DFT results

Q: What does DFT-LDA give for rock-salt HfN?
A: The E_form is -2.21 eV atom⁻¹.
In the lab, it shows a formation enthalpy of -88.2 kcal/mol (B1, 298 K).

Task: estimate the SevenNet-0+D3(BJ) (machine-learned potential) result for HfZr3Se8 (#121).
Answer: E_form -1.22 eV atom⁻¹

Q: What does PET-MAD-S 1.6 (machine-learned potential) give for Al4AsSb3 (#115)?
A: The E_form is -0.33 eV atom⁻¹.

Q: What does PET-OMat-S (machine-learned potential) give for Al4Se3 (#166) (remark: doubtful: it includes the strain energy of another functional's geometry)?
A: The E_form is -0.32 eV atom⁻¹.

Task: estimate the SevenNet-l3i5 (machine-learned potential) result for Co2Al (P-3m1).
Answer: E_form -0.36 eV atom⁻¹

Q: What does PW91 give for TiS (#166) (remark: doubtful: it includes the strain energy of another functional's geometry)?
A: The E_form is -1.38 eV atom⁻¹.
When TiS (P63/mmc) is measured, the formation enthalpy is -282.1 kJ/mol (298.15 K).

Task: estimate the r²SCAN result for Sc4SeTe5 (#8) (remark: doubtful: it includes the strain energy of another functional's geometry).
Answer: E_form -1.33 eV atom⁻¹

Task: estimate the SevenNet-l3i5+D3(BJ) (machine-learned potential) result for K2CdF2Br2 (#123).
Answer: E_form -2.11 eV atom⁻¹

Task: estimate the SevenNet-0 (machine-learned potential) result for ScInN2 (#12).
Answer: E_form -0.85 eV atom⁻¹

Task: estimate the PBE+D3 result for CsInOS (Pmm2) (remark: doubtful: it includes the strain energy of another functional's geometry).
Answer: E_form -1.13 eV atom⁻¹

Task: estimate the r²SCAN result for BaGaBO3F2 (P-62c).
Answer: E_form -3.06 eV atom⁻¹

Task: estimate the GGA-PBE result for CuZnO2 (#156).
Answer: E_form -0.91 eV atom⁻¹

Task: estimate the PW91 result for CdSr3F8 (#12) (remark: doubtful: it includes the strain energy of another functional's geometry).
Answer: E_form -3.50 eV atom⁻¹

Task: estimate the DFT-LDA result for MoNbN2 (#187) (remark: doubtful: it includes the strain energy of another functional's geometry).
Answer: E_form -1.02 eV atom⁻¹

Q: What does DFT-LDA give for Nb4CAs3 (#156)?
A: The E_form is -0.48 eV atom⁻¹.

Q: What does DFT-LDA give for TaNbCN (#6) (remark: doubtful: it includes the strain energy of another functional's geometry)?
A: The E_form is -0.49 eV atom⁻¹.

Task: estimate the GGA-PBEsol result for PdPtNi2O4 (#12) (remark: doubtful: it includes the strain energy of another functional's geometry).
Answer: E_form -0.69 eV atom⁻¹

Q: What does MACE-MPA-0 (machine-learned potential) give for TaNb2N3 (#8)?
A: The E_form is -1.09 eV atom⁻¹.

Q: What does MACE-MPA-0 (machine-learned potential) give for SrCaTi2O6 (#107)?
A: The E_form is -3.27 eV atom⁻¹.

Task: estimate the rVV10 result for As4S3Te3 (#12).
Answer: E_form -0.04 eV atom⁻¹

Q: What does WC give for YScO3 (R3c) (remark: doubtful: it includes the strain energy of another functional's geometry)?
A: The E_form is -3.64 eV atom⁻¹.

Task: estimate the GGA-PBEsol result for rock-salt TiN (Fm-3m).
Answer: E_form -1.91 eV atom⁻¹
In the lab, it shows a formation enthalpy of -338 kJ/mol (cubic, 298 K).

Task: estimate the PET-OMAD-S (machine-learned potential) result for TaTi7Si8 (#47).
Answer: E_form -0.58 eV atom⁻¹

Q: What does MACE-MPA-0 (machine-learned potential) give for Hf3TiO8 (P-4m2)?
A: The E_form is -3.50 eV atom⁻¹.